First-principles data

Compound & Space group & System & Theory & Remark & Formation energy per atom [eV/atom] \\
\hline
Zr$_5$AgIn$_4$ & P4/mmm & - & DFT-PBEsol & - & -0.34 \\
AsSeCl & C2/m & sheet, 1 layer & DFT-r2SCAN & doubtful: it includes the strain energy of another functional's geometry & -0.38 \\
Sr$_4$CaCdN$_2$Bi$_2$ & P4/mmm & - & SevenNet-l3i5 (machine-learned potential) & - & -0.78 \\
Zr$_3$GaO & Cmcm & - & DFT (LDA) & doubtful: it includes the strain energy of another functional's geometry & -1.57 \\
Ti$_{15}$In$_6$BiAs$_2$ & Fmmm & - & DFT-r2SCAN & - & -0.33 \\
Ni$_5$AlSe$_2$ & I4/mmm & - & r²SCAN+rVV10 & - & -0.42 \\
Sr3Zn6Ga3PbGe2 & Fmm2 & - & DFT-r2SCAN & - & -0.41 \\
Ir$_4$AlIn$_2$Sn$_3$ & P2/m & - & DFT-r2SCAN & - & -0.33 \\
TiMoC & I41md & - & PET-OMat-S (machine-learned potential) & - & -0.42 \\
LaYO3 & Pmn21 & - & MACE-MPA-0 (machine-learned potential) & - & -3.53 \\
Co2Hf3Ge4 & C2/m & - & DFT-r2SCAN & - & -0.50 \\
Zr$_3$Pd$_4$As$_4$ & I-42m & - & AM05 & doubtful: it includes the strain energy of another functional's geometry & -0.71 \\
YNi4As2 & P42/mnm & - & MACE-MPA-0 (machine-learned potential) & - & -0.63 \\
KCuFCl$_2$ & I4/mcm & - & DFT (LDA) & doubtful: it includes the strain energy of another functional's geometry & -1.63 \\
CaYAgAl & F-43m & - & DFT (LDA) & doubtful: it includes the strain energy of another functional's geometry & -0.30 \\
IrPTe & Pca21 & - & DFT-PBEsol & - & -0.55 \\
CrTiHfN$_3$ & P3m1 & - & MACE-MPA-0 (machine-learned potential) & not the ground state & -1.34 \\
In$_3$GaAl$_2$P$_3$Sb$_2$As & R3 & - & DFT-r2SCAN & - & -0.29 \\
RuCrP$_2$ & Pmc2$_1$ & - & DFT-r2SCAN & - & -0.50 \\
RuCu$_8$ & I4/mmm & - & DFT-r2SCAN & - & 0.13 \\
Hf$_2$NiAg$_3$ & P4mm & - & DFT-r2SCAN & doubtful: it includes the strain energy of another functional's geometry & -0.10 \\
Y$_5$Sc$_4$In$_4$ & I4/m & - & MACE-MPA-0 (machine-learned potential) & - & -0.34 \\
Ta$_4$Pb$_4$SeS$_7$ & Cm & - & MACE-MPA-0 (machine-learned potential) & - & -0.86 \\
La2ScPd4Sb3 & P-4m2 & - & DFT-HSE06 & - & -1.18 \\
Hf6In2N & P-3m1 & - & r²SCAN+SOC & - & -0.58 \\
Hf$_2$Ge & I4/mcm & - & optB88-vdW & doubtful: it includes the strain energy of another functional's geometry & -0.64 \\
Ba4Sr2Ca3 & C2/m & - & DFT-HSE06 & doubtful: it includes the strain energy of another functional's geometry & 0.03 \\
V$_5$Si & Cmmm & - & r²SCAN+D3(BJ)-ATM & - & -0.29 \\
YRhBi$_2$ & P4/nmm & - & DFT-PBEsol & - & -0.60 \\
ScAg2InO4 & P-3m1 & - & DFT-r2SCAN & - & -1.87 \\
MnFe$_4$PtNi$_4$ & P4mm & - & DFT-PBEsol & - & -0.03 \\
PdRuF$_6$ & R-3 & - & SevenNet-l3i5 (machine-learned potential) & - & -1.55 \\